Calculated properties

crystal, symmetry, case, method, remark, result, experiment
hexagonal HgNb2, "P6_3/mmc, #194", fixed MgNb2 cell, r2SCAN+rVV10, -, mean density of states in a window of roughly ±0.2 eV centred on E_F 0.510 states/eV per atom, -
orthorhombic TaTi2VSi4, "Pmm2, #25", -, LDA, -, mean density of states in a window of roughly ±0.2 eV centred on E_F 0.597 states/eV per atom, -
tetragonal Ga3SbS4, "I4/mmm, #139", biaxially strained by -4.5% in the (001) plane, r2SCAN+D3(BJ), doubtful, mean density of states in a window of roughly ±0.2 eV centred on E_F 0.305 states/eV per atom, -
tetragonal CaTl2Si2, "P4mm, #99", biaxially strained by -0.5% in the (110) plane, revPBE+D3(BJ), doubtful, mean density of states in a window of roughly ±0.2 eV centred on E_F 0.251 states/eV per atom, -
orthorhombic Pb2CaFeO4, "Pmmm, #47", -, PBE, -, mean density of states in a window of roughly ±0.2 eV centred on E_F 0.246 states/eV per atom; DOS spin polarization near E_F -49.83 %; max. atomic spin moment m_s 3.104 μB, -
Ag, Fm-3m, +2% uniaxial strain along [001], PBE, -, mean density of states in a window of roughly ±0.2 eV centred on E_F 0.275 states/eV per atom; mean magnitude of the group velocity on the Fermi surface 13.92 10⁵ m/s; strain energy 0.486 meV per atom; uniaxial stress (tension positive) 0.872 GPa, -
VCrMo2N4, P-3m1, -, PBE, doubtful, mean density of states in a window of roughly ±0.2 eV centred on E_F 0.600 states/eV per atom, -
hexagonal tungsten disilicide, "P6/mmm, #191", -, TPSS, -, mean density of states in a window of roughly ±0.2 eV centred on E_F 0.428 states/eV per atom; mean magnitude of the group velocity on the Fermi surface 7.782 10⁵ m/s, -
cubic RbAgF3, "Pm-3m, #221", "under uniaxial strain of +1% in the [111] direction, other dimensions fixed", WC, -, mean density of states in a window of roughly ±0.2 eV centred on E_F 0.260 states/eV per atom, -
orthorhombic CoFe2, "Fmmm, #69", biaxially strained by -1% in the (001) plane, PBE, doubtful, mean density of states in a window of roughly ±0.2 eV centred on E_F 0.624 states/eV per atom, -
rhombohedral NiAgCu2, "R3m, #160", -, PBE, -, mean density of states in a window of roughly ±0.2 eV centred on E_F 0.547 states/eV per atom; mean magnitude of the group velocity on the Fermi surface 5.306 10⁵ m/s, -
trigonal MnSnN2, "P3m1, #156", -, r²SCAN, -, mean density of states in a window of roughly ±0.2 eV centred on E_F 0.243 states/eV per atom; mean magnitude of the group velocity on the Fermi surface 4.700 10⁵ m/s; DOS spin polarization near E_F 43.89 %; max. atomic spin moment m_s 2.980 μB, -
hexagonal TiTaSi2, "P-6m2, #187", biaxially strained by -1.2% in the (010) plane, PBE, -, mean density of states in a window of roughly ±0.2 eV centred on E_F 0.479 states/eV per atom; mean magnitude of the group velocity on the Fermi surface 5.842 10⁵ m/s, -
hcp Al, P63/mmc, -, PBEsol, -, mean density of states in a window of roughly ±0.2 eV centred on E_F 0.410 states/eV per atom; mean magnitude of the group velocity on the Fermi surface 15.02 10⁵ m/s, -
beta-molybdenum digermanide, -, -, PBEsol, -, mean density of states in a window of roughly ±0.2 eV centred on E_F 0.235 states/eV per atom; mean magnitude of the group velocity on the Fermi surface 4.000 10⁵ m/s, -
VWN2Se2, P4/mmm, -3% biaxial strain in the (001) plane, PBE, "doubtful: the average over energy may be far from the value at the Fermi level itself, and can even change the other way", mean density of states in a window of roughly ±0.2 eV centred on E_F 0.656 states/eV per atom; DOS spin polarization near E_F 13.38 %, -
C15 Be2Ta, -, -, r2SCAN+SOC, -, mean density of states in a window of roughly ±0.2 eV centred on E_F 0.530 states/eV per atom, -
TiS2, P-3m1, -, PBE+D3(BJ), -, mean density of states in a window of roughly ±0.2 eV centred on E_F 0.178 states/eV per atom; mean magnitude of the group velocity on the Fermi surface 3.330 10⁵ m/s, -
Heusler Co2MnGa, -, -, PBEsol, -, mean density of states in a window of roughly ±0.2 eV centred on E_F 0.543 states/eV per atom; mean magnitude of the group velocity on the Fermi surface 1.920 10⁵ m/s; DOS spin polarization near E_F 76.17 %; max. atomic spin moment m_s 2.659 μB, "ordered moment 3 μB (L21, for Mn)"
VN, Fm-3m, on the lattice of NbN, PBEsol, -, mean density of states in a window of roughly ±0.2 eV centred on E_F 1.157 states/eV per atom; max. atomic spin moment m_s 0.346 μB, -
monoclinic Sn4PbGe3, "Pm, #6", -, PBE, -, mean density of states in a window of roughly ±0.2 eV centred on E_F 0.104 states/eV per atom, -
cubic PbNbO3, "Pm-3m, #221", -, PBE, -, mean density of states in a window of roughly ±0.2 eV centred on E_F 0.395 states/eV per atom, -
Nb4AsP3, C2, -3% biaxial strain in the (001) plane, LDA, doubtful, mean density of states in a window of roughly ±0.2 eV centred on E_F 0.095 states/eV per atom; strain energy 46.12 meV per atom, -
trigonal Hf5MoC4, "P-3m1, #164", at 2 GPa, vdW-DF-cx, -, mean density of states in a window of roughly ±0.2 eV centred on E_F 0.372 states/eV per atom, -
trigonal AlB3N3Sb, "P3m1, #156", -, PBE, -, mean density of states in a window of roughly ±0.2 eV centred on E_F 0.110 states/eV per atom, -
tetragonal SrPd2Ge2, "I4/mmm, #139", -, rSCAN, -, mean density of states in a window of roughly ±0.2 eV centred on E_F 0.526 states/eV per atom, -
orthorhombic ordered Zr0.5Ti0.5Si2, "Amm2, #38", biaxially strained by +3% in the (001) plane, PW91, -, mean density of states in a window of roughly ±0.2 eV centred on E_F 0.283 states/eV per atom, -
tetragonal tungsten digermanide, "I4/mmm, #139", +3% shear deformation between [100] and [001], PBEsol, -, mean density of states in a window of roughly ±0.2 eV centred on E_F 0.281 states/eV per atom; mean magnitude of the group velocity on the Fermi surface 4.748 10⁵ m/s; strain energy 6.281 meV per atom; τ 4.585 GPa, -
CaCu5-type lanthanum pentanickel, -, -, PBEsol, -, mean density of states in a window of roughly ±0.2 eV centred on E_F 1.211 states/eV per atom; DOS spin polarization near E_F -12.70 %; max. atomic spin moment m_s 0.200 μB, -
hexagonal Zr3Co3Ge2Si, "P-6, #174", -, PBEsol, -, mean density of states in a window of roughly ±0.2 eV centred on E_F 0.708 states/eV per atom; DOS spin polarization near E_F 5.05 %; max. atomic spin moment m_s 0.172 μB, -
orthorhombic Ta2NbCN2, "Amm2, #38", -, rev-vdW-DF2, -, mean density of states in a window of roughly ±0.2 eV centred on E_F 0.234 states/eV per atom, -
MnP-type chromium phosphide, -, biaxially strained by -1.5% in the (100) plane, RPBE, -, mean density of states in a window of roughly ±0.2 eV centred on E_F 0.852 states/eV per atom; strain energy 6.053 meV per atom; average in-plane stress (tensile positive) -5.419 GPa, -